First-principles data

Formula & Symmetry & System & Method & Remark & Result \\
\hline
V4Mo3Ni & P4/mmm, no. 123 & - & PET-OMat-S (machine-learned potential) & without LO-TO splitting & highest optical phonon frequency at Γ 295 1/cm \\
NbFe2Si & Fm-3m, no. 225 & - & SevenNet-0 (machine-learned potential) & - & softest optical mode frequency at q = 0 (negative if unstable) 136.9 1/cm \\
Co2NiAgAl4 & Pmm2, no. 25 & - & r2SCAN & doubtful & Hill shear modulus 61.90 GPa; Hill-averaged Young's modulus 163.8 GPa; ν_VRH 0.323; longitudinal acoustic velocity (polycrystalline average) 6.079 km/s; v_t (polycrystal) 3.109 km/s; θ_D from elastic constants 444.2 K \\
WCo2Zn & P4/mmm, no. 123 & biaxial ε_∥ = -2.4%, (001) plane & r2SCAN & - & lattice strain Δd/d_0 of the (001) planes 3.099 % \\